1. Ta(N(CH₃)₂)4(NH₃)* → Ta(N(CH₃)₂)4(NH₂)* + H* on ε-TaN(101̄1) (N-terminated): r2SCAN+rVV10//rev-vdW-DF2 (remark: the same calculation in rev-vdW-DF2 missed its lab check) activation energy (E_a) relative to the adsorbed reactant state 0.48 eV